r²SCAN+rVV10 gives a surface Ta atom (bonded to 10 Ta, and to O and C of the adsorbate; 0.1 Å above the adsorbate-free surface's top heavy atom; one of 5 alike) beside reacted W(CO)6 (split into C5O5W (on Ta) and CO (on Ta)) on uncovered (110) face of tantalum (coverage 0.81 per nm²) (remark: other products may be lower) a shortest Ta–Ta bond of 2.81 Å, a longest Ta–Ta bond of 3.38 Å, a length of the Ta-O bond to the adsorbed species of 2.22 Å and a length of the Ta-C bond to the adsorbed species of 2.37 Å.